| formula | symmetry | system | method | remark | result | expt. |
|---|---|---|---|---|---|---|
| Zr4C3Cl2 | P-3m1 | - | r²SCAN | - | E_f -1.41 eV/atom | - |
| fergusonite yttrium orthoniobate | C2/c, #15 | - | r²SCAN | - | κ_L along a at 300 K (BTE, r2SCAN) 5.50 W/(m·K); b-axis lattice thermal conductivity at 300 K from the Boltzmann transport equation with r2SCAN 3.98 W/(m·K); lattice thermal conductivity κ_L in the c direction at 300 K from the phonon BTE with the r2SCAN functional 5.50 W/(m·K); r2SCAN BTE mean free path Λ_50 at 50% thermal conductivity accumulation at 300 K 14.6 nm; mean κ_lat at 300 K with no phonon–isotope scattering (r2SCAN phonon BTE) 4.99 W/(m·K); Γ_4ph/Γ_total of heat-carrying phonons at 300 K (r2SCAN, BTE) 8.7 % | - |
| BiSn4PTe4 | R3m, #160 | - | HSE06 | without spin-orbit coupling | calculated electronic band gap 0.09 eV | - |
| NaMg2BiSe | P2_1/c, #14 | - | r2SCAN+rVV10 | - | shear modulus 16 GPa; elastic modulus 41 GPa | - |
| Ti3VMoC5 | R3m, #160 | - | r²SCAN | - | E_f -0.71 eV/atom | - |
| RhAsSe | P213 | (100) surface | r2SCAN+D4 | - | surface formation energy 1.32 J m⁻² | - |
| BaPbTi2O6 | I4mm, #107 | - | HSE06 | - | calculated direct gap E_g^dir 3.64 eV; calculated band gap including spin-orbit coupling 3.22 eV | - |
| CaIn5Pb2 | P4/mmm | - | r²SCAN | - | total magnetic moment per atom 0.00 Bohr magnetons per atom | - |
| GeTa8TeO25 | I-4, #82 | - | HSE06 | - | average volume per atom 13.3 Å³/atom | - |
| LiMgTa2O4F | P-6c2, #188 | - | HSE06 | - | calculated direct gap E_g^dir 2.76 eV | - |
| Cs2SnI2Cl4 | I4/mmm, #139 | - | HSEsol | without LO-TO splitting | highest-frequency Γ mode without LO–TO splitting 292 cm⁻¹ | - |
| Ti3Si2N6 | P-3m1, #164 | - | r²SCAN | - | ratio of the second-largest to the largest principal plasma energy 1; solar absorptivity of a planar surface 54 %; visible light transmittance of a film 200 nm thick 10 %; negative of the ratio of the real to the imaginary part of the permittivity at 555 nm 0.00; optical reflectivity at a wavelength of 555 nm 9 %; reflectivity difference ΔR between polarisations at λ = 555 nm 3 points | - |
| calcium pernitride | I4/mmm, #139 | - | G0W0 from r2SCAN | - | G0W0/r2SCAN relative band narrowing at E_F 2 %; occupied band width W_occ (G0W0 starting from r²SCAN) 2.78 eV; Fermi-level renormalisation factor Z from single-shot GW on r²SCAN 0.59 | - |
| Sn2TeS | Pmn21 | (010) surface | r²SCAN | - | surface formation energy 0.12 J m⁻² | - |
| CaNi3O5 | P2_1/m, #11 | - | r²SCAN | - | shear modulus 78 GPa; elastic modulus 200 GPa | - |
| KBaPb2Hf2TiTaS12 | P-1, #2 | - | HSE06 | - | calculated direct gap E_g^dir 1.56 eV | - |
| Ag2CuAsS4 | I-4, #82 | - | HSE06 | - | calculated direct gap E_g^dir 1.55 eV; calculated band gap including spin-orbit coupling 1.53 eV; mass density 4.69 g/cm^3; formation energy ΔE_cp relative to the most competing phases 8 meV per atom | - |
| FeCoBe8AlSi | R3m, #160 | - | r²SCAN | - | average volume per atom 8.4 Å³/atom | - |
| Ag3Sn2Si3P6 | I-43m | (211) surface | r2SCAN+rVV10 | may be polar | surface formation energy 1.08 J m⁻² | - |
| Mo2SiTeSe5 | P2, #3 | - | HSE06 | - | calculated electronic band gap 1.79 eV | - |
| LiPt2Al4 | R-3m | wavelength: 800, thickness: 10 | PBEsol | - | a* (+ red, − green) 10; b* color value (+ yellow, − blue) 50; chroma √(a*² + b*²) 51; solar absorptivity of a planar surface 26 %; visible light transmittance of a film 10 nm thick 72 %; spectral width of the hyperbolic region 0.00 eV | - |
| barium fluorogermanate | R-3m, #166 | - | r²SCAN | - | calculated electronic band gap 6.99 eV | - |
| BiSbTe2Se | R3m, #160 | - | r²SCAN | - | E_f -0.26 eV/atom | - |
| NbMo7AsSe | P4mm, #99 | - | r2SCAN+D4 | - | bulk elastic modulus 115 GPa | - |
| tellurium(IV) oxide | P-42_1m, #113 | - | HSE06 | - | calculated electronic band gap 4.18 eV | TeO2 (P41212): optical gap 3.5 eV |
| (10-11) Co2AlRh3S8 surface | R3m, #160 | - | r2SCAN+rVV10 | - | surface formation energy 1.13 J m⁻² | - |
| Sc2TeSe2 | Immm | - | HSE06+D3 | - | calculated direct gap E_g^dir 1.96 eV; mass density 4.95 g/cm^3; formation energy ΔE_cp relative to the most competing phases 50 meV per atom | - |
| BaCoN | Pnma, #62 | - | r²SCAN | - | total magnetic moment per atom 0.00 Bohr magnetons per atom | - |
| SiOSe | I212121 | - | r2SCAN+rVV10 | - | mass density 3.37 g/cm^3; formation energy ΔE_cp relative to the most competing phases 157 meV per atom; cohesive energy of the solid 5.08 eV/atom | - |
| FeAlO3 | R3c | (01-12) surface | r2SCAN+U | - | surface formation energy 1.57 J m⁻² | - |
| SrPo2O2(BO3)2 | R-3m, #166 | - | r2SCAN+rVV10 | - | total magnetic moment per atom 0.00 Bohr magnetons per atom | - |
| Ba2TiTa2WO12 | P3 | - | r2SCANh | - | total magnetic moment per atom 0.00 Bohr magnetons per atom | - |